Simulation summary

With DFT (r2SCAN), we obtain for Sr3IrSn3 intermetallic (C2/m, no. 12) a plasma frequency of 2.50 eV, a rms Fermi velocity of 3.63 ×10⁵ m/s, a resistivity times mean free path of 33.1 ×10⁻¹⁶ Ω m², a lowest plasma frequency of 1.24 eV, a highest plasma frequency of 3.78 eV and a resistivity times mean free path along best axis of 15.0 ×10⁻¹⁶ Ω m².

Calculations on Ni2Zn3Si (Fd-3m) with DFT (r2SCAN) yield a reflectance (450 nm) of 58 %, a reflectance (550 nm) of 61 %, a reflectance (633 nm) of 58 % and a reflectance (650 nm) of 58 %.

Calculations on SrV(PO4)2 (P-1, no. 2) with r²SCAN+U yield a mean spins with what they induce (V) of 1 μB.

Calculations on KCuMnBr5 (C2/c) with r²SCAN+U+rVV10 yield a nearest neighbours (Cu–Br) of 2.39 Å, a nearest neighbours (Mn–Br) of 2.58 Å and a nearest neighbours (K–Br) of 3.23 Å.

Calculations on BaCa4Ge3 (P4/mmm) with DFT (r2SCAN) yield a plasma frequency of 1.39 eV, a rms Fermi velocity of 2.56 ×10⁵ m/s, a resistivity times mean free path of 69.1 ×10⁻¹⁶ Ω m², a lowest plasma frequency of 0.88 eV, a highest plasma frequency of 1.58 eV and a resistivity times mean free path along best axis of 53.1 ×10⁻¹⁶ Ω m².

Calculations on the scandium uranium sulfide Sc2US4 (Cmcm, no. 63) with DFT (r2SCAN) yield a net magnetic moment of 0.43 μB per atom.

With DFT (r2SCAN), we obtain for Th6AsSe2S3 (C2/m, no. 12) a colour CIELAB (L*) of 82, a colour CIELAB (a*) of -2, a colour CIELAB (b*) of 43 and a colour CIELAB (C*) of 43.

With DFT (r2SCAN), we obtain for La8Ru3Rh2 intermetallic (C2/m, no. 12) a plasma frequency of 1.86 eV, a rms Fermi velocity of 3.62 ×10⁵ m/s, a resistivity times mean free path of 55.1 ×10⁻¹⁶ Ω m², a lowest plasma frequency of 1.74 eV, a highest plasma frequency of 1.94 eV and a resistivity times mean free path along best axis of 51.5 ×10⁻¹⁶ Ω m².

With hybrid DFT (HSE06), we obtain for the barium cerium fluoride Ba2CeF8 (C2/m, no. 12) a computed least direct gap of 4.05 eV and a computed band gap with spin-orbit coupling of 3.95 eV.

Calculations on CuAu3Ga2 intermetallic (Pmmn, no. 59) with DFT (r2SCAN) yield a colour CIELAB (L*) of 87, a colour CIELAB (a*) of 0.00, a colour CIELAB (b*) of 8 and a colour CIELAB (C*) of 8.

With DFT (r2SCAN), we obtain for Pt7Sn3 intermetallic (C2/m, no. 12) a states at the Fermi level of 0.24 per eV per atom.

With DFT (r2SCAN), we obtain for Zr3Ru3Ge2Si (P-62m) a plasma frequency of 3.94 eV, a rms Fermi velocity of 4.80 ×10⁵ m/s, a resistivity times mean free path of 16.1 ×10⁻¹⁶ Ω m², a lowest plasma frequency of 1.87 eV, a highest plasma frequency of 6.28 eV and a resistivity times mean free path along best axis of 6.81 ×10⁻¹⁶ Ω m².